DFT results

With DFT-r2SCAN, we obtain for an O atom (bonded to 1 In and 3 Zn; 3.35 Å from the defect) at an O vacancy holding one H (charge -1; as H on metal; the missing O was bonded to 1 Ga and 3 Zn; nearest metals Ga at 1.7 Å, Zn at 2.0 Å, Zn at 2.5 Å, Zn at 2.6 Å and Zn at 3.3 Å) in In-Ga-Zn oxide (amorphous, 1:1:4 metal atomic ratio) (remark: such values missed their lab check; a learned potential made the glass; it may ionize in a larger cell; metals trap two of the electrons, and in HSE06 such forms are almost never as stable as charge +1; includes a lasting rearrangement of the glass) a ¹⁷O NMR quadrupolar coupling parameter C_Q of 4.33 MHz and an EFG tensor asymmetry of 0.69.